Simulation summary

The recoil ejection of NH3 from the surface of reconstructed NH2,NH-terminated amorphous Si3N4 after addition of HF at 5.2 per nm² (E_recoil = 0.5899 eV applied to NH3 as a whole along the outward surface normal, no covalent bond to the surface, N 2.21 Å below the topmost atom, 1.16 nm² surface cell, 0 K, one trajectory) was studied in r2SCAN molecular dynamics (remark: may be off, as the trajectory didn't conserve energy well; a learned potential made the glass), where its largest substrate-atom displacement u_max at the instant the emitted NH3 gets clear equals 0.23 Å.
Within rev-vdW-DF2 with HSE06 band edges, K in an interstitial position in tetragonal perovskite barium metatitanate (atoms exchanged with reservoirs of the pure elements) (remark: the perfect host is probably unstable at 0 K; a lower state may be missing; not checked against measurements) is found to have a defect formation energy at mid-gap of 4.59 eV and a stable charge state q at midgap EF of 1 e.
A surface Hf atom (bonded to 6 O, and to N of the adsorbate; 1.1 Å below the adsorbate-free surface's top heavy atom) beside intact adsorbed aniline on hydroxylated monoclinic HfO2(001), with 7.6 bridging OH per nm² (coverage 0.95 per nm²) was studied in HSE06 ΔSCF on r2SCAN+rVV10 geometries (remark: its lab check passed, but had no case like this; its calibration, in a metal, may not carry over; less sure for a transition metal in a compound), where its EB(Hf 4f7/2) (adsorbate-free surface E_vac = 0, calibrated to one experimental line) equals 21.26 eV.
Within RPBE//rev-vdW-DF2, SiH3Cl* on acac-precovered NiSi(111) (mixed Ni–Si termination, 1.9 acac ligands/nm²) (1.54 nm² cell, acac: acetylacetonate) (remark: the same calculation in rev-vdW-DF2 missed its lab check on clean surfaces) is found to have an adsorption energy, with more negative values meaning stronger binding of 0.23 eV.
Ni randomly substituted for Cu in copper [#225] (N_defects/N_sites = 5.8/100) was studied in r2SCAN on PBEsol geometries, where its approximate Cu share of the projected DOS at the Fermi level equals 81 % and its approximate Ni share of the projected DOS at the Fermi level equals 19 %.
Within r2SCAN molecular dynamics, one impact of a neutral 5 eV H atom on bare a-InGaZnO4 (along the normal, aimed 0.1 Å from the highest In atom, closest distance of the line 1.69 Å to O at the top and 0.10 Å to In 1.2 Å below the top, with the slab at 0 K, depths taken from the host's highest atom, positive beneath, negative above) (remark: one trajectory, not a mean; a learned potential made the glass) is found to have a projectile depth after 0.3 fs of -2.31 Å, a projectile depth after 2.3 fs of -1.68 Å, a projectile depth after 4.3 fs of -1.05 Å, a projectile depth after 6.4 fs of -0.42 Å, a projectile depth after 8.6 fs of 0.01 Å and a projectile depth after 10.2 fs of -0.21 Å.
Within r2SCAN-D4//ωB97X-D3(BJ), the gas-phase dissociative ionization e⁻ + TiCl2(NMe2) → TiCl2 + NMe2⁺ (rearranged) + 2 e⁻ (remark: not checked against measurements) is found to have an Eth (thermochemical, 0 K) of 9.49 eV.
Within HSE06 on r2SCAN geometries, a Ga atom (neighbours O at 1.80, 1.83, 1.88 and 1.93 Å; nearest metal Zn at 2.85 Å; 6.35 Å from the defect) at an O vacancy holding one H (charge 0; as H on metal; the missing O was bonded to 1 Ga and 3 Zn; nearest metals Ga at 1.7 Å, Zn at 2.0 Å, Zn at 2.8 Å, Zn at 3.1 Å and Ga at 3.5 Å) in amorphous gallium-zinc oxide (1:2 Ga:Zn) (remark: a learned potential made the glass; the structure isn't a minimum in HSE06; it may ionize in a larger cell; this form is never the stable one in HSE06) is found to have an integrated s spin density within the atom's PAW sphere of 0.004 electrons, a l = 1 projected spin population in the atom's PAW augmentation sphere of 0.000 electrons and a local d spin magnetization in the PAW sphere of 0.001 electrons.
Within PBEsol on HSE06 geometries, C replacing Al paired with Ca replacing Al in alpha-aluminum(III) oxide (charge -3, spin 1/2, about C1 symmetry, nucleus: Al with 6 O at 1.81 to 2.04 Å, 2.78 Å from the atom with the most spin) is found to have an e²qQ/h of ²⁷Al of -3.20 MHz and a Voronoi atomic spin population ρ of 0.013 electrons.
an Zn atom inserted into amorphous SiBCN containing 8% H (charge state +2, EF at midgap, averaged over the lowest-energy site of each cell) was studied in DD-PBE0 on r2SCAN geometries (remark: not checked against measurements; the glass is a bond-switching model; charge or spin leaves the guest in some cells; the guest binds to a flaw of the glass in some cells; the glass settled further in some cells), where its E_sol (ref. free Zn atom) equals -0.38 eV.
Within RPBE//r2SCAN+rVV10, the reaction Zr* + F* + H2(g) → ZrH* + HF(g) at a top Zr atom (originally bonded to 6 F; already out on the surface, 6.4 Å from its lattice site) on surface-fluorinated monoclinic ZrO2(-111) (F coverage: 18.0 atoms/nm²) (surface: rebuilt, cell area: 1.33 nm²) (remark: not checked against measurements; includes a rearrangement of the surface; the surface has many rebuilt forms, and lower ones may exist; the surface is metastable, as it has a lower form) is found to have a reaction energy of the ligand uptake step of 3.50 eV.
Within HSE06 on r2SCAN geometries, an O atom (bonded to 1 In and 3 Zn; 3.08 Å from the defect) at an O vacancy holding one H (charge -1; as H on metal; the missing O was bonded to 1 In and 2 Zn; nearest metals Zn at 1.8 Å, In at 2.4 Å, Zn at 2.4 Å, In at 3.4 Å and Zn at 3.7 Å) in amorphous indium-zinc oxide (1:1 In:Zn) (remark: such values missed their lab check; a learned potential made the glass; it may ionize in a larger cell; metals trap two of the electrons, and in HSE06 such forms are almost never as stable as charge +1) is found to have a ¹⁷O C_Q of -2.58 MHz.
Within LAK on r2SCAN geometries, an In atom (bonded to 6 O at 2.11 to 2.25 Å) (the higher in coupling of 2 such) in amorphous mixed oxide of indium, gallium and zinc in the atomic proportions 10:1:1 (non-defective cell, melt-quench realization 5) (remark: such values missed their lab check, which had only other elements; a learned potential made the glass) is found to have a ¹¹⁵In quadrupolar coupling constant C_Q of 151 MHz.
a polar orthorhombic HfO2(111) thin film (space group Pca2_1) with gold (111) top and bottom electrodes shorted together (sharp-interface monodomain model, 6 cation planes, fcc Au strained to the film's in-plane cell, cubic fluorite reference for P) was studied in r2SCAN+rVV10 (remark: this method missed its lab check; the electrode is strained by up to 7.7%; an electrode reconstructed; includes any change in the interface's bonding), where its electron barrier with polarization pointing away from the electrode minus that with it pointing toward the electrode equals 0.55 eV and its effective interfacial screening length equals 0.098 Å.
Cl_ad on the Si-terminated tetragonal WSi2(112) slab already carrying Si adatoms at an areal density of 12.1 nm⁻² (cell cross-section 1.24 nm^2) was studied in rev-vdW-DF2 (remark: the surface itself rearranges), where its sum of net atomic Bader charges over the adsorbate equals -0.73 e, its work function shift upon adsorption equals 0.14 eV and its largest harmonic frequency of the adsorbed species equals 319 1/cm.
Mo(N(CH3)2)4 on Mo(321) with 5.4 Al atoms per nm² preadsorbed (cell cross-section 1.67 nm^2) was studied in rev-vdW-DF2, where its d_min(Mo–Al), adsorbate Mo to surface Al equals 2.51 Å, its shortest molybdenum-molybdenum bond from adsorbate to surface equals 2.76 Å, its d_min(N–Mo), adsorbate N to surface Mo equals 2.21 Å, its d_min(N–Al), adsorbate N to surface Al equals 1.95 Å, its d_min(C–Mo), adsorbate C to surface Mo equals 2.52 Å and its d_min(H–Mo), adsorbate H to surface Mo equals 2.16 Å.